First-principles data

α-Al2O3(0001) after chlorination, with 5.1 terminal Cl/nm² and 5.1 bridging OH/nm², reaction O-H* + HfCl4 → O-HfCl3* + HCl (first ligand exchange), computational cell spanning 1.37 nm^2 / r2SCAN+rVV10 / equilibrium length of the product's newly created Hf-O bond 2.22 Å